Calculated properties

V8C7 [No. 225]; r2SCAN; net magnetic moment μ 0.0 μB/atom
Mg7Dy [No. 63]; r2SCAN; bulk modulus 41 GPa